At the DFT (r2SCAN) level, Rb3Y2PuO6 (C2/m) shows a shortest Y–O bond length of 2.31 angstrom, a shortest Pu–O bond length of 2.38 angstrom and a shortest Rb–O bond length of 2.89 angstrom.
According to r2SCAN+rVV10, C6H4HgN4S2 (C2/c) has a shortest C–H bond length of 1.08 angstrom, a shortest C–N bond length of 1.17 angstrom, a shortest C–S bond length of 1.64 angstrom and a shortest Hg–N bond length of 2.52 angstrom.